Simulation summary

Q: What does r2SCAN on r2SCAN+rVV10 geometries give for a surface Zr atom (bonded to 6 O, and to O of the adsorbate; 1.8 Å below the adsorbate-free surface's top heavy atom) beside the adsorbed product of the step OH* + MeSO3H → O3SMe* + H2O on hydroxylated monoclinic ZrO2(-111) surface (4.5 bridging OH/nm²) (coverage 0.75 per nm²) (remark: the product may have lower forms)?
A: The ground-state partial charge on Zr from Bader analysis is 2.66 e and the atoms-in-molecules (AIM) charge on Zr with the core vacancy present and its charge counted is 2.71 e.